rev-vdW-DF2 predicts that C2H5 on Rh(111) has a shortest adsorbate-to-substrate C–Rh bond distance of 2.10 angstrom, a maximum C–H bond distance in the adsorbate of 1.11 angstrom and an adsorbate C–C bond length of 1.51 angstrom.